{"compound": "LiYAgP2", "space_group": "Pmmm", "system": "uniaxial [010] strain of -2%", "method": "PBEsol", "lattice constant a [Å]": 3.863, "lattice constant b [Å]": 3.827, "density [g/cm³]": 5.301, "mean distance to the nearest neighbour [Å]": 2.509, "mean transverse strain [%]": 0.739}